Calculated properties

* cubic LaYRhCu (No. 216): r2SCAN density of states N(E) averaged over approximately EF ± 0.2 eV 0.631 states/eV per atom, average Fermi velocity 5.585 10⁵ m/s
* TaCrGe, (10-10) film, about 12 Å thick (on the ordered crystal's own axes), with Zr for the outermost Ta: HISS magnetic moment per atom 0.64 μ_B/atom
* rhombohedral MoCr7 (No. 166), vanadium-on-chromium substitution (site 3 of 3), 1 in 28: PBEsol energy of substitution -0.43 eV
* monoclinic FeAs4 (No. 12): SCAN+rVV10 calculated widest DOS gap near the Fermi level EF 0.212 eV, calculated energy separation between the highest filled and lowest empty states 0.212 eV